Calculated properties

| formula | system | functional | remark | bond length Si-H [Å] | bond length Si-C [Å] | bond length Si-O (to the adsorbate) [Å] |
|---|---|---|---|---|---|---|
| 4H-SiC(0001) surface with each topmost Si atom capped by one H atom | surface Si atom (bonded to H and 2 C, and to O of the adsorbate; 0.3 Å above the adsorbate-free surface's top heavy atom) beside adsorbed atomic O, surface concentration Γ = 1.02 nm⁻² | r²SCAN+rVV10 | at best metastable, as a reacted form is lower; a bond of the surface opens | 1.48 | 1.84 | 1.61 |